DFT results

Within DFT-HSE06, Y2Mg7S10 (P-1, triclinic) is found to have a magnetic moment per atom of 0.00 μB/atom. antiperovskite Ca3TlN was studied in DFT-r2SCAN, where its D_calc equals 4.73 g cm⁻³, its cohesive energy per atom equals 3.39 eV/atom and its electronic DOS g(EF) equals 0.55 per eV per atom. Within DFT-HSE06, AgPbF8 (P-1, triclinic) is found to have a mean atomic volume of 16.6 Å³ per atom. Within DFT-r2SCAN, Sr2MnO3F (P4/nmm) is found to have a mean atomic volume of 13.7 Å³ per atom.